gaseous SeMe(NHMe), name: methyl(methylamido)selenium by ωB97X-D3(BJ) -> distance from central Se to ligand C 1.945 Å, d(Se–N) 1.830 Å, C-Se-N bond angle 102 °